[SevenNet-l3i5 (machine-learned potential)] Mn2Fe4CoNi [P4mm] (remark: doubtful: it relaxed to a cell whose proportions differ from the given one's by over 8%): MnFe₂Co–MnFe₂Ni mixing energy (P4mm endmembers as reference) = -1.037 meV per atom